DFT results

K2Se in I4/mmm, neutral K vacancy, under +1.5% of biaxial strain in the (001) plane, 24-atom cell; DFT (PBEsol); average outward breathing displacement of the defect's nearest neighbours 0.129 Å; maximum displacement of a host atom from its unrelaxed position 0.213 Å
Sn<sub>2</sub>S<sub>2</sub>SeTe in P3m1, no. 156, neutral Se vacancy (VSe), supercell of 24 atoms; PBE+D3(BJ); average outward breathing displacement of the defect's nearest neighbours 0.002 Å; maximum displacement of a host atom from its unrelaxed position 0.633 Å
Ge<sub>2</sub>N<sub>2</sub>O in Cmc2<sub>1</sub>, no. 36, neutral N vacancy (VN), supercell of 30 atoms; DFT (PBEsol); average outward breathing displacement of the defect's nearest neighbours -0.107 Å; maximum displacement of a host atom from its unrelaxed position 0.288 Å
In4Sb3P in P-43m, neutral In vacancy, 32-atom cell; DFT (r2SCAN); average outward breathing displacement of the defect's nearest neighbours -0.359 Å; maximum displacement of a host atom from its unrelaxed position 0.458 Å